Calculated properties

## BaSr2SnO in P4/mmm
LDA results
calculated bandgap: 0.00 eV

## MoW3 in No. 71
HSEsol results
calculated bandgap: 0.00 eV

## LaYO3 in No. 164, +1% [0001] uniaxial strain
PBEsol results
calculated bandgap: 3.89 eV

## Zr3NbCN3 in No. 38
LDA (VWN) results
calculated bandgap: 0.00 eV